formula & system & functional & remark & result \\
\hline
t-phase Hf$_{0.5}$Zr$_{0.5}$O$_2$ (P42/nmc) with 6.25% Fe (cation-site basis) and 1.56% compensating O vacancies (O-site basis) & zero external stress, random alloy modelled by one Hf$_{15}$Zr$_{15}$Fe$_2$O$_{63}$ SQS & HSE & not checked against measurements; the tetragonal cell is distorted, and is tetragonal only on average & calculated electronic band gap (counting any defect levels) 4.09 eV \\
monoclinic ZrO$_2$, space group P21/c, doped with manganese (9.38% of cation sites) and containing 4.69% compensating oxygen vacancies & zero external stress, random alloy modelled by one Zr$_{29}$Mn$_3$O$_{61}$ SQS & HSE & not checked against measurements & calculated electronic band gap (counting any defect levels) 3.39 eV \\
Lu-substituted wurtzite AlN (16.7% cation-site substitution) & (0001)-oriented film at -1% biaxial strain, single Al$_{40}$Lu$_8$N$_{48}$ special quasirandom structure & GGA-PBEsol & the same calculation in HSE06 missed its lab check & calculated electronic band gap (counting any defect levels) 3.57 eV \\
planar-constrained hexagonal h-GaN with 8.33% of the cations replaced by La & on a wurtzite-phase (0001) template at +1% epitaxial strain, single quasirandom Ga$_{44}$La$_4$N$_{48}$ supercell & HSE06 on r²SCAN+rVV10 geometries & this method missed its lab check & calculated electronic band gap (counting any defect levels) 2.84 eV \\
t-phase Hf$_{0.5}$Zr$_{0.5}$O$_2$ (space group P42/nmc) with 9.38 cation% Ce & zero external stress, random alloy modelled by one Zr$_{15}$Hf$_{14}$Ce$_3$O$_{64}$ SQS & HSE & not checked against measurements & calculated electronic band gap (counting any defect levels) 4.24 eV \\
Dy-doped rocksalt AlN with 4.17% of the cation sites substituted & zero external stress, random alloy modelled by one Al$_{46}$Dy$_2$N$_{48}$ SQS & HSE06 on r²SCAN+rVV10 geometries & this method missed its lab check; 4f levels left out & calculated electronic band gap (counting any defect levels) 5.20 eV \\
antipolar orthorhombic (Pbca) HfO2 with Er on 6.25% of the cation sites and compensating vacancies on 1.56% of the O sites & stress-free, one quasi-random Hf30Er2O63 cell & r²SCAN+rVV10 & not checked against measurements; 4f levels left out & calculated electronic band gap (counting any defect levels) 4.36 eV \\
La-substituted wurtzite AlN (16.7% cation-site substitution) & (0001)-oriented film at +3% biaxial strain, single Al$_{40}$La$_8$N$_{48}$ special quasirandom structure & HSE06 on r²SCAN+rVV10 geometries & this method missed its lab check & calculated electronic band gap (counting any defect levels) 3.51 eV \\
monoclinic Hf$_{0.5}$Zr$_{0.5}$O$_2$, space group P21/c, doped with barium (6.25% of cation sites) and containing 3.12% compensating oxygen vacancies & polar-phase (111) in-plane lattice, ε$_∥$ = -2%, this phase in its lowest-energy epitaxial orientation, single quasirandom Hf$_{15}$Zr$_{15}$Ba$_2$O$_{62}$ supercell & HSE06 on r²SCAN+rVV10 geometries & not checked against measurements & calculated electronic band gap (counting any defect levels) 5.27 eV \\
Ca-substituted wurtzite ZnO (8.33% cation-site substitution) & (0001)-oriented film at -3% biaxial strain, single Zn$_{44}$Ca$_4$O$_{48}$ special quasirandom structure & r²SCAN & the same calculation in HSE06 missed its lab check & calculated electronic band gap (counting any defect levels) 1.45 eV \\
monoclinic (P21/c) ZrO2 with Y on 12.5% of the cation sites and compensating vacancies on 3.12% of the O sites, with the dopants filling adjacent cation planes in turn, normal to the polar phase's a axis & supercell of Zr$_{28}$Y$_4$O$_{62}$, σ$_{ij}$ = 0 for all components & r²SCAN+rVV10 & not checked against measurements & calculated electronic band gap (counting any defect levels) 4.06 eV \\
P21/c ZrO$_2$ with 37.5% of the cations replaced by Ti & zero external stress, random alloy modelled by one Zr$_{20}$Ti$_{12}$O$_{64}$ SQS & HSE06 on r²SCAN+rVV10 geometries & not checked against measurements & calculated electronic band gap (counting any defect levels) 4.36 eV \\
polar orthorhombic HfO$_2$ (space group Pca2_1) with 3.12% of the cations replaced by In and 3.12% by Nb & unstressed, a single quasi-random Hf$_{30}$InNbO$_{64}$ supercell, uniform P reversal in which polar and spacer layers trade places & HSE06 on r²SCAN+rVV10 geometries & - & calculated electronic band gap (at the transition state) 5.10 eV \\
Sb-substituted wurtzite AlN (25% cation-site substitution) & zero external stress, random alloy modelled by one Al$_{36}$Sb$_{12}$N$_{48}$ SQS & HSE & this method missed its lab check & calculated electronic band gap (counting any defect levels) 1.59 eV \\
oxygen-deficient, aluminum-doped HfO$_2$ in the tetragonal P42/nmc structure (compensating vacancies on 3.12% of O sites, dopants on 12.5% of cation sites and filling one by one the adjacent cation layers stacked along b of the polar cell) & supercell of Hf$_{28}$Al$_4$O$_{62}$, σ$_{ij}$ = 0 for all components & GGA-PBEsol & not checked against measurements; the tetragonal cell is distorted, and is tetragonal only on average & calculated electronic band gap (counting any defect levels) 4.14 eV \\
HfO$_2$ in space group Pca2₁ (No. 29) & (101) epitaxial film, in-plane biaxial strain -3% & DFT-LDA & not checked against measurements & calculated electronic band gap 4.31 eV \\